Simulation summary

Calculations on Au₂CuIn in I-4m2 with HSE06 yield a density of states within about 0.2 eV of the Fermi energy of 0.245 states/eV per atom and a Fermi-surface average of v_F of 12.30 10⁵ m/s.
Calculations on BrCl₅Tl₂V in I4mm with vdW-DF2 yield a density of states within about 0.2 eV of the Fermi energy of 0.661 states/eV per atom, an electron spin polarization in an energy window around E_F of 100 % and a maximum site-projected spin moment of 1.065 μB.
With PBEsol, we obtain for CoTa₇ in Pm-3 a density of states within about 0.2 eV of the Fermi energy of 1.003 states/eV per atom.
Calculations on O₄Sr₂Ta in I4/mmm (-1.5% uniaxial strain along [100]) with LDA yield a density of states within about 0.2 eV of the Fermi energy of 0.361 states/eV per atom.
Calculations on LaPd₂RhSi₃Y₂ in Amm2 with mBEEF yield a density of states within about 0.2 eV of the Fermi energy of 0.395 states/eV per atom.
With optB88-vdW, we obtain for Co₃Re in P6₃/mmc (remark: doubtful) a density of states within about 0.2 eV of the Fermi energy of 1.204 states/eV per atom.
With mBEEF, we obtain for Ag₂GaPt₂ in Immm (on the lattice of Mg2Pt2Ga) a density of states within about 0.2 eV of the Fermi energy of 0.240 states/eV per atom.
Calculations on BiHfMg₂O₆ in R3 (-2.4% biaxial strain in the (0001) plane) with PBEsol yield a density of states within about 0.2 eV of the Fermi energy of 0.476 states/eV per atom, an energy difference ΔE with respect to the unstrained lattice of 13.43 meV per atom and a direction-averaged in-plane stress σ_ip (positive for tension) of -7.457 GPa.
Calculations on Ga₃Pt₄ScSr₂ in P-4m2 with PBEsol+SOC yield a density of states within about 0.2 eV of the Fermi energy of 0.466 states/eV per atom.
With HSE06, we obtain for C₃Sn₂Zr₅ in R-3m (on the lattice of Zr5Zn2C3) a density of states within about 0.2 eV of the Fermi energy of 0.237 states/eV per atom.
With PBEsol, we obtain for FeCo2Ir2ZnGa2 in P4mm a density of states within about 0.2 eV of the Fermi energy of 0.321 states/eV per atom, an electron spin polarization in an energy window around E_F of -2.22 % and a maximum site-projected spin moment of 2.844 μB.
With v2-sregTM, we obtain for As₃GeInZn in Cm (+3% biaxial strain in the (001) plane) a density of states within about 0.2 eV of the Fermi energy of 0.034 states/eV per atom.
With vdW-DF-cx, we obtain for FeO₆Sr₂Ta in P4/mmm (+2% biaxial strain in the (001) plane) a density of states within about 0.2 eV of the Fermi energy of 0.298 states/eV per atom, an electron spin polarization in an energy window around E_F of -43.83 % and a maximum site-projected spin moment of 3.182 μB.
Calculations on Co₄RuW in F-43m with rMS-RPBEl yield a density of states within about 0.2 eV of the Fermi energy of 1.099 states/eV per atom, an electron spin polarization in an energy window around E_F of -46.46 % and a maximum site-projected spin moment of 1.690 μB.
With PBEsol, we obtain for N₄NbZr₄ in I4/m a density of states within about 0.2 eV of the Fermi energy of 0.343 states/eV per atom.
Calculations on C15 TaV2 in Fd-3m with MS-B86bl yield a density of states within about 0.2 eV of the Fermi energy of 1.524 states/eV per atom.
Calculations on MoSi₃Ti₄ in Cmmm (at 8 GPa) with LAK yield a density of states within about 0.2 eV of the Fermi energy of 0.761 states/eV per atom.
With LAK, we obtain for HfTaMo2Ge2 in P4mm a density of states within about 0.2 eV of the Fermi energy of 0.706 states/eV per atom.
Calculations on Ag₃AlCu₄ in Pmm2 (on the lattice of NiAg3Cu4) with PBEsol yield a density of states within about 0.2 eV of the Fermi energy of 0.274 states/eV per atom.
Calculations on Cd6Ni2Pt in P-3m1 with LDA yield a density of states within about 0.2 eV of the Fermi energy of 0.469 states/eV per atom.
Calculations on Hf₃S₂Se₂Te₂ in P3m1 with TM yield a density of states within about 0.2 eV of the Fermi energy of 0.217 states/eV per atom.
With r2SCAN-L, we obtain for Ag₂CuFeO₄ in P2/m (+6.75% shear strain between [010] and [001]) a density of states within about 0.2 eV of the Fermi energy of 0.514 states/eV per atom, an electron spin polarization in an energy window around E_F of -22.51 % and a maximum site-projected spin moment of 1.412 μB.
With HISS, we obtain for AuCu4Mg3Zn in Fmm2 a density of states within about 0.2 eV of the Fermi energy of 0.231 states/eV per atom.
With AM05, we obtain for Au7Cu in Cmmm a density of states within about 0.2 eV of the Fermi energy of 0.270 states/eV per atom.
Calculations on Al₃CuPt₄ in P2/m (on the lattice of Ag4CuAl3) with HSE03 yield a density of states within about 0.2 eV of the Fermi energy of 0.245 states/eV per atom.
With PBEsol+SOC, we obtain for C₂CrLa in Amm2 (at 4 GPa) (remark: doubtful: the average over energy may be far from the value at the Fermi level itself, and can even change the other way) a density of states within about 0.2 eV of the Fermi energy of 0.389 states/eV per atom.
Calculations on Y2CuZn4Ga3 in P-4m2 with OFR2 yield a density of states within about 0.2 eV of the Fermi energy of 0.330 states/eV per atom.
With LDA, we obtain for GaMoPt in Cmmm (+2% uniaxial strain along [100]) a density of states within about 0.2 eV of the Fermi energy of 0.638 states/eV per atom.
With r²SCAN, we obtain for Ag3In2 in Fddd a density of states within about 0.2 eV of the Fermi energy of 0.285 states/eV per atom.
Calculations on Al₂CuNi in Imm2 (+2% biaxial strain in the (001) plane) with PBEsol yield a density of states within about 0.2 eV of the Fermi energy of 0.389 states/eV per atom, a Fermi-surface average of v_F of 6.595 10⁵ m/s, an energy difference ΔE with respect to the unstrained lattice of 7.661 meV per atom and a direction-averaged in-plane stress σ_ip (positive for tension) of 4.787 GPa.
With LAK, we obtain for CuInPdTa in F-43m a density of states within about 0.2 eV of the Fermi energy of 0.448 states/eV per atom and a Fermi-surface average of v_F of 4.767 10⁵ m/s.
With r²SCAN, we obtain for MgNbPt₂ in P4/mmm a density of states within about 0.2 eV of the Fermi energy of 0.360 states/eV per atom.